compound  symmetry  system  method  remark  highest optical phonon frequency at Γ [1/cm]
BaCa3Ge8  R32  -  r2SCAN  without LO-TO splitting  248
InAlO<sub>3</sub>  Pm-3m  -  SevenNet-l3i5 (machine-learned potential)  without LO-TO splitting  813
TiTaPtAl<sub>3</sub>  Amm2  -  HSE06  without LO-TO splitting  370
ZrPd2Ag  I4/mmm  -  MACE-MPA-0 (machine-learned potential)  without LO-TO splitting  170
ordered K0.25Rb0.75ClF  Amm2  sheared by +3.6% between the [001] and [100] axes  r2SCAN  without LO-TO splitting  428
TiNbMo4  P-3m1  -  PET-OMat-S (machine-learned potential)  without LO-TO splitting  291
YAuZn<sub>2</sub>Ga  I-4m2  -  PBEsol  without LO-TO splitting  264
Ti<sub>2</sub>Ni<sub>3</sub>  C2/m  -  PBEsol  without LO-TO splitting  299
Pd<sub>3</sub>NiSi<sub>2</sub>  P-4m2  -  PET-OMat-S (machine-learned potential)  without LO-TO splitting  352
ZrNbNiSi3  Amm2  -  PBEsol  without LO-TO splitting  386
TaPt  Pmma  -  HSE06  without LO-TO splitting  180
Ag<sub>2</sub>Al<sub>2</sub>SSe<sub>3</sub>  C2  -  r2SCAN  without LO-TO splitting  419
Mg<sub>2</sub>HgZn<sub>5</sub>Se<sub>8</sub>  P3m1  in the Mg<sub>2</sub>HgZn<sub>5</sub>S<sub>8</sub> lattice  PET-OMat-S+D3(BJ) (machine-learned potential)  without LO-TO splitting  402
Zr<sub>2</sub>TiS<sub>3</sub>H<sub>3</sub>I<sub>3</sub>  Cm  in the Zr<sub>2</sub>TiS<sub>3</sub>H<sub>3</sub>Br<sub>3</sub> lattice  rVV10  without LO-TO splitting  1248
Sr<sub>2</sub>PbSnO<sub>6</sub>  P2<sub>1</sub>/c  pressure: 4 GPa  r2SCAN  without LO-TO splitting  704
K2NiF4-type Rb<sub>2</sub>MnF<sub>4</sub>  -  -  MACE-MPA-0 (machine-learned potential)  not the ground state; without LO-TO splitting  362